{"compound": "Zn2SnO4 (P4122) doped to 1.5×10²¹ cm⁻³ with Ti on the Sn sublattice (12.5% of sites)", "system": "non-SOC calculation, ordered array of neutral impurities, host at its undoped r2SCAN lattice constants", "method": "LAK on r2SCAN geometries", "remark": "not checked against measurements", "cell volume times rms matrix element of the dopant potential between conduction states separated by 0.81 Å⁻¹ and lying 1.69 eV from the band edge [eV Å³]": 49}
{"compound": "β-Ga2O3 (space group C2/m) doped with 6.3×10²⁰ cm⁻³ Y substituting for 1.67% of the Ga", "system": "periodic neutral impurity centers, 6 O in the first coordination shell, pristine r2SCAN lattice vectors, non-SOC calculation", "method": "r²SCAN", "remark": "not checked against measurements", "cell volume times rms matrix element of the dopant potential between conduction states separated by 0.56 Å⁻¹ and lying 0.92 eV from the band edge [eV Å³]": 27}
{"compound": "MgZnO2 (space group 26, Pmc2₁) with an Si concentration of 6.6×10²⁰ cm⁻³ on Mg sites (3.12% of them)", "system": "long-range-ordered alloy, regularly spaced neutral dopants, constrained to the pristine r2SCAN cell, no SO coupling", "method": "r²SCAN", "remark": "not checked against measurements", "cell volume times rms matrix element of the dopant potential between conduction states separated by 0.56 Å⁻¹ and lying 0.78 eV from the band edge [eV Å³]": 100}
{"compound": "P63mc phase of ZnO incorporating 2.6×10²¹ Mn atoms per cm³ in place of 6.25% of its Zn atoms", "system": "non-SOC calculation, ordered array of neutral impurities, host at its undoped r2SCAN lattice constants", "method": "HSE06 on r2SCAN geometries", "remark": "not checked against measurements", "cell volume times rms matrix element of the dopant potential between conduction states separated by 0.60 Å⁻¹ and lying 1.05 eV from the band edge [eV Å³]": 21}
{"compound": "Zn2SnO4 (P4122) with substitutional Mo_Zn on 3.12% of Zn sites, 7.7×10²⁰ /cm³", "system": "periodic neutral impurity centers, 6 O in the first coordination shell, pristine r2SCAN lattice vectors, non-SOC calculation", "method": "LAK on r2SCAN geometries", "remark": "not checked against measurements", "cell volume times rms matrix element of the dopant potential between conduction states separated by 0.63 Å⁻¹ and lying 1.11 eV from the band edge [eV Å³]": 16}
{"compound": "anatase TiO2 (I41/amd) doped with Ce on 6.25% of the Ti sites (1.8×10²¹ cm⁻³)", "system": "non-SOC calculation, ordered array of neutral impurities, host at its undoped r2SCAN lattice constants", "method": "LAK on r2SCAN geometries", "remark": "not checked against measurements", "cell volume times rms matrix element of the dopant potential between conduction states separated by 0.66 Å⁻¹ and lying 0.12 eV from the band edge [eV Å³]": 62}
{"compound": "MgZnO2 (Pmc2₁) with 12.5% Al substitution for Mg (2.6×10²¹ cm⁻³)", "system": "long-range-ordered alloy, regularly spaced neutral dopants, constrained to the pristine r2SCAN cell, no SO coupling", "method": "LAK on r2SCAN geometries", "remark": "not checked against measurements", "cell volume times rms matrix element of the dopant potential between conduction states separated by 0.96 Å⁻¹ and lying 1.88 eV from the band edge [eV Å³]": 16}
{"compound": "GaAs (F-43m) with Al on 1.56% of the Ga sites (3.4×10²⁰ cm⁻³)", "system": "periodic array of neutral dopants, at the undoped r2SCAN lattice, no spin-orbit coupling", "method": "TASK on r2SCAN geometries", "remark": "not checked against measurements", "cell volume times rms matrix element of the dopant potential between conduction states separated by 0.96 Å⁻¹ and lying 0.43 eV from the band edge [eV Å³]": 33}